{"formula": "SnSi₅", "sg": "R32", "xc": "DFT-PBEsol", "average volume per atom [Å^3/atom]": 22.0}